Q: What does LAK on r2SCAN geometries give for the threading edge dislocation (TED) in indium nitride in No. 186 (1/3⟨11-20⟩ dislocation on (1-100), line parallel to [0001], energetically preferred core among those found, dipole separation 19 Å) (remark: not checked against measurements; a filled level lies in the conduction band, which a lone core would probably empty)?
A: The E/L (core + elastic) is 1.674 eV/Å.

Task: estimate the HSE06 on r2SCAN geometries result for the Frank partial of interstitial type in GaAs in F-43m (Burgers vector 1/3⟨111⟩, line along ⟨110⟩, fault plane (111), core structure: 5/7 ring, with every atom fourfold, dipole array with cores 20 Å apart) (remark: not checked against measurements; the cell has little or no gap, so it may not be converged).
Answer: average line energy of the As- and Ga-terminated dislocation cores, sum of core, elastic strain and fault terms 1.077 eV/Å

Task: estimate the dielectric-dependent r2SCAN hybrid on r2SCAN geometries result for the mixed threading dislocation in gallium nitride in No. 186 (1/3⟨11-23⟩ dislocation on (1-100), line parallel to [0001], energetically preferred core among those found, dipole separation 17 Å) (remark: not checked against measurements; a split core, whose energy depends on the cell; the lowest core is split in two, so its energy depends on the cell).
Answer: E/L (core + elastic) 3.921 eV/Å

Task: estimate the RPBE on PBEsol geometries result for the 1/2⟨110⟩ 60° dislocation in Al in Fm-3m (Burgers vector 1/2⟨110⟩, line along ⟨110⟩, glide plane (111), dipole array with cores 24 Å apart) (remark: not checked against measurements).
Answer: E/L (core + elastic) 0.340 eV/Å

Task: estimate the HSE06 on r2SCAN geometries result for the 90° Shockley partial in AlP in F-43m (Burgers vector 1/6⟨112⟩, line along ⟨110⟩, glide plane (111), core structure: glide set, with the double-period reconstruction, dipole array with cores 19 Å apart) (remark: not checked against measurements).
Answer: average line energy of the Al- and P-terminated dislocation cores, sum of core, elastic strain and fault terms 0.674 eV/Å

Task: estimate the HSE06 on r2SCAN geometries result for 30° Shockley partials in silicon in No. 227 (Burgers vector 1/6⟨112⟩, line along ⟨110⟩, glide plane (111), core structure: glide set, with its core atoms paired along the line, dipole array with cores 18 Å apart) (remark: not checked against measurements).
Answer: E_core + E_el + E_SF per unit length of dislocation 0.422 eV/Å